Computed values

Calculations on the CsV5Se8(20-1) surface (C2/m) with r²SCAN yield an adsorption energy of H by r2SCAN of 0.66 eV.
With r²SCAN, we obtain for ThNi (Pnma) a calculated band gap of 0.0 eV.
With r2SCAN+rVV10, we obtain for Hf2NbC3 (P-3m1) a volume of 12 Å³ per atom.
Calculations on BaAg2SiTe4 (I222) with r2SCAN+rVV10 yield a volume of 32 Å³ per atom.
With DD-r2SCANH, we obtain for Ca3Al2O6 (R3c) an excess of the least direct gap over the band gap by DD-r2SCANH of 0.03 eV.
With r²SCAN, we obtain for YMn7O12 (Im-3) a largest atomic moment of 3.43 μB, a magnetisation of 1.61 T, a size of the spin polarisation at Fermi level of 100 % and a lead of parallel spins over the best other order of 6 meV per magnetic atom.
Calculations on Sc3TiO6 (P21/m) with r²SCAN yield a calculated band gap of 1.4 eV.
With r²SCAN, we obtain for Y2TiN3 (P-3m1) a volume of 13 Å³ per atom.
With r²SCAN, we obtain for V20Si4C7P (Cmm2) an energy of formation of -0.6 eV per atom.
With r²SCAN, we obtain for B in an interstitial position in Zr5N6 (C2/m) a binding energy of one added B atom of -1.56 eV, a volume that one added B atom takes up of -0.3 Å³ and a change of the cell's net moment with one B atom added of 0.00 μB.
With r²SCAN, we obtain for Mg2VN3 (Cmc21) an energy of formation of -1.2 eV per atom.
Calculations on a neutral vacancy on the Se sublattice in HgCd3Se4 (P-43m) (Se-rich) with r2SCAN+rVV10 yield a defect formation energy of 2.3 eV.
With r2SCAN+rVV10, we obtain for Hg3BeS4 (Pmn21) a volume of 22 Å³ per atom.
With r²SCAN, we obtain for Mg3Ag6Ga (P21/m) a volume of 18 Å³ per atom.
With r²SCAN, we obtain for the VMnCoGa(110) surface (F-43m) an adsorption energy of H by r2SCAN of -0.82 eV, an adsorption energy of O by r2SCAN of -1.90 eV and an adsorption energy of H less that of O by r2SCAN of 1.07 eV.
Calculations on Cu7GaAl4 (C2/m) with r²SCAN yield a bulk modulus of 122 GPa.
Calculations on the (001) surface of Mn3Pd5 (Cmmm) with RPA, on RPBE's structures yield an adsorption energy of H in the RPA of -0.34 eV.
With r²SCAN, we obtain for the YPd5Ga2(114) surface (I4/mmm) a work function of 4.4 eV.
Calculations on antiperovskite Mg3AsN (Pm-3m) with r²SCAN yield a volume of 15 Å³ per atom.
With r²SCAN, we obtain for Ti3ON3 (I-43m) a volume of 11 Å³ per atom.
With HSE06, we obtain for t-zirconium dioxide a net moment of 0.0 μB per atom.
Calculations on the YMoC2(101) surface (Pnma) with r²SCAN yield a surface energy of 1.6 J/m².
With r2SCAN+rVV10, we obtain for CuIn3P2Te2 (P-4m2) an energy of the cheapest swap of two unlike atoms of 0.45 eV.
Calculations on the NdAsTe(102) surface (Pnma) with r²SCAN (remark: may be polar) yield a surface energy of 0.7 J/m².
With r²SCAN, we obtain for Cs3Pd2Hg7 (I4/mmm) a net moment of 0.0 μB per atom.
With r2SCAN+rVV10, we obtain for Cd3BeS4 (I-42m) a shear modulus of 24 GPa and a Young's modulus of 64 GPa.
Calculations on cubic cesium potassium antimonide with G0W0 with spin-orbit coupling yield a calculated band gap of 2.1 eV. Measurements on it find a band gap of 1.0 eV.
Calculations on GeSeS (P21/c) with r2SCAN+rVV10 yield a density of 3.95 g/cm³, an energy above competing phases of 7 meV/atom and a cohesive energy of 3.62 eV/atom. In the lab, GeSeS (β) shows a density of 3.6 g/cm³ (after shock compression).
Calculations on the (001) surface of HfTiRe (Imma) with r²SCAN yield a surface energy of 2.6 J/m².
With r²SCAN, we obtain for Mg3Pd3Zn2 (R3m) a bulk modulus of 98 GPa.
With r²SCAN, we obtain for BaCuAs2O7 (P21/c) a net moment of 0.0 μB per atom.
Calculations on the (116) surface of Fe3Ni4Al (I4/mmm) with r²SCAN yield a surface energy of 2.3 J/m².